Simulation summary

Calculations on a single Sn adatom on Cu(111) with r2SCAN+rVV10 yield a shortest interatomic distance to Cu at the top of the lowest hopping barrier of 2.52 angstrom, an adatom height at the transition state of the easiest hop, relative to the clean surface's outermost atom of 2.08 angstrom, a QTAIM (Bader) charge at the saddle point of the lowest-barrier hop of 0.37 e and an absolute Hirshfeld spin moment of the adatom at the saddle point of the easiest hop of 0.00 μ_B.